First-principles data

CoAsO4 (space group I41md) by r²SCAN+U => bulk modulus 246 GPa